First-principles data

At the HSE06 hybrid DFT level, a neutral oxygen-site vacancy (V_O) in In2O16P4Sr3 [P2_1/c] shows a total magnetic moment change ΔM upon vacancy formation of 0.00 Bohr magnetons. At the r2SCAN meta-GGA level, a neutral manganese-site vacancy (V_Mn) in Ge2Mn2Tb [I4/mmm] (remark: 4f moments left out) shows a total magnetic moment change ΔM upon vacancy formation of 3.8 Bohr magnetons. According to r2SCAN meta-GGA, a neutral silver-site vacancy (V_Ag) in AgCuSe2 [P2_1/c] has a total magnetic moment change ΔM upon vacancy formation of 0.00 Bohr magnetons. At the r2SCAN meta-GGA level, a neutral indium-site vacancy (V_In) in InN2Sc3 [P6_3/mmc] shows a total magnetic moment change ΔM upon vacancy formation of 0.00 Bohr magnetons. At the r2SCAN meta-GGA level, a neutral oxygen-site vacancy (V_O) in FeIrO6Sr [P312] shows a total magnetic moment change ΔM upon vacancy formation of 0.00 Bohr magnetons. According to r2SCAN meta-GGA, a neutral oxygen-site vacancy (V_O) in double perovskite Ba2MgO6U has a total magnetic moment change ΔM upon vacancy formation of 2 Bohr magnetons. According to r2SCAN meta-GGA, a neutral zinc-site vacancy (V_Zn) in Ag3Ca4Zn [Pmm2] has a total magnetic moment change ΔM upon vacancy formation of 0.00 Bohr magnetons. At the r2SCAN meta-GGA level, a neutral Mg vacancy in Li3Mg5PbBi3 [R3m] shows a total magnetic moment change ΔM upon vacancy formation of 0.00 Bohr magnetons. At the r2SCAN meta-GGA level, a neutral oxygen-site vacancy (V_O) in AlB6O18Sr6Y [R-3] shows a total magnetic moment change ΔM upon vacancy formation of 0.00 Bohr magnetons. At the r2SCAN meta-GGA level, a neutral N vacancy in Ti3CN2 [Immm] shows a total magnetic moment change ΔM upon vacancy formation of 0.00 Bohr magnetons. According to r2SCAN+rVV10, a neutral zinc-site vacancy (V_Zn) in MgS5Zn4 [I-4] has a total magnetic moment change ΔM upon vacancy formation of 0.00 Bohr magnetons. According to r2SCAN meta-GGA, a neutral oxygen-site vacancy (V_O) in AsLiO3 [R3c] has a total magnetic moment change ΔM upon vacancy formation of 0.00 Bohr magnetons. According to r2SCAN meta-GGA, a neutral oxygen-site vacancy (V_O) in O7Pa2Pb2 [Fd-3m] (remark: unsure) has a total magnetic moment change ΔM upon vacancy formation of 0.00 Bohr magnetons.